{"compound": "amorphous ternary oxide containing indium and gallium in a mole ratio of 1 to 5", "system": "O atom (neighbours Ga at 1.89 Å (which has 4 O), Ga at 1.90 Å (4 O), Ga at 2.02 Å (4 O); 1.98 Å from the defect) at an O vacancy (charge 0; the missing O was bonded to 3 Ga; nearest metals Ga at 1.5 Å, Ga at 1.7 Å, Ga at 1.9 Å, Ga at 3.6 Å and Ga at 3.6 Å)", "method": "LAK with a full core hole on r2SCAN geometries", "remark": "such values missed their lab check; a learned potential made the glass", "O K-edge absorption onset shift relative to the same atom without the defect [eV]": -0.13, "change in oxygen K-edge X-ray absorption centroid energy from that of the same atom without the defect [eV]": 0.19}
{"compound": "a single Ta adatom on Rh(111) under 1.5% of biaxial compression", "method": "GGA-PBEsol", "remark": "not checked against measurements", "adatom migration barrier for hopping in the most favourable direction [eV]": 0.393}
{"compound": "m-ZrO2", "system": "Ga_Zr–La_Zr complex, charge -2, atom: O with 3 Zr at 2.03 to 2.13 Å, 2.9 Å from the defect", "method": "r2SCAN ΔSCF", "remark": "such values missed their lab check", "O 1s core-level shift relative to the same site in the perfect crystal [eV]": -1.06, "O 1s BE shift referenced to the mean over O sites in the pristine host [eV]": -0.84, "initial-state term of ΔEB(O 1s) (defective minus perfect crystal, same site) [eV]": -1.07, "screening contribution to the O 1s binding-energy shift with respect to the corresponding site in the pristine crystal [eV]": 0.01}
{"compound": "glassy La2Hf2O7", "system": "reaction Hf-O + H2 → Hf-H + H-O of one molecule with one Hf-O bond, at one 2.15 Å bond picked for a low transition state and for a low product, with the attacked Hf bonded to 6 O, and the leaving O to 2 Hf and 2 La at angles of 90°, 123° and 126° to the bond", "method": "r2SCAN+rVV10", "remark": "barely checked against measurements; a learned potential made the glass; other bonds change too; probably about 0.2 eV too low, to judge by coupled cluster on molecules; the search is unsure in glasses with a metal; the energy may include a settling of the glass", "ETS (vs. free gas + empty glass) [eV]": 0.52}